Computed values

Task: estimate the ωB97X-D3(BJ) result for the gas-phase OA reaction Rh(hfac)(CO) + HCl ⟶ RhH(hfac)Cl(CO) (hfac: hexafluoroacetylacetonate).
Answer: first reactant's Hirshfeld charge on rhodium 0.31 e, reacting Cl-H bond distance in reactant 2 1.28 Å, Mayer bond index for the Cl-H bond that reacts in the second reactant 0.99 and charge on the chlorine centre in the second reactant by Hirshfeld partitioning -0.13 e